Simulation summary

crystal, case, method, remark, result
melt-quenched amorphous InGaZnO4 (quench rate 3 K/ps), "In atom (neighbours O at 2.12, 2.12, 2.19 and 2.20 Å; H at 1.81 Å; nearest metal Zn at 3.21 Å; 1.81 Å from the defect) at an O vacancy holding two H (charge 0; as two H on metals; the missing O was bonded to 3 Ga; nearest metals Ga at 1.6 Å, Ga at 2.1 Å, Ga at 2.8 Å, Ga at 2.9 Å and Zn at 3.3 Å)", HSE06 ΔSCF on r2SCAN geometries, not checked against measurements; a learned potential made the glass; includes a lasting rearrangement of the glass, ΔBE(In 3d) relative to the In mean in the defect-free film -0.18 eV
amorphous SiO2 with 4.1×10¹⁴ OH/cm², "reaction O-H* + RuO4 → O-RuO3(OH)* at a full inhibitor layer of benzotriazole (bound by benzotriazole + OH* → C6H4N3* + H2O; 2.1 per nm²), 1.45 nm² cell, gas at 10 Pa", transition-state theory on r2SCAN+rVV10, "not checked against measurements; one patch of a glass that a learned potential made; the product can fall back, so it assumes a further step that takes 1 s; the slab has a lower form; with estimated vibrations", "common logarithm of the net per-site reaction rate in s⁻¹ at 150 °C, competition from other reactions ignored -20.6; common logarithm of the net per-site reaction rate in s⁻¹ at 250 °C, competition from other reactions ignored -19.0; common logarithm of the net per-site reaction rate in s⁻¹ at 350 °C, competition from other reactions ignored -17.9"
clean Ru(0001) surface, "Cl atom (in Cl2Mo; bonded to Mo, and to Ru of the surface; one of 2 alike) of the adsorbed product of the step MoCl3* → MoCl2* + Cl* (earlier: MoCl5 dissociates at its bond to Cl, then the fragment gives Cl to the face), coverage 0.99 per nm²", PBEsol ΔSCF on r2SCAN+rVV10 geometries, "its lab check passed, but had no case like this; the product may have lower forms", chlorine 2p3/2 electron binding energy below the Fermi level after calibration against a single experimental peak 198.78 eV
chlorine-passivated silicon (001) 2×1 surface at −1.5% strain parallel to the surface, "reaction H2(g) + Cl* → H* + HCl(g) (exchange with a surface group; the two bonds swap partners) at a surface Si atom, 2.29 nm² cell", ωB97M-V//r2SCAN+rVV10 with a CCSD(T) cluster correction, not checked against measurements, "Ea from the adsorbed state 2.24 eV; saddle-point energy relative to the separated reactants 2.20 eV; energy barrier of the reverse surface reaction, from adsorbed products 1.65 eV"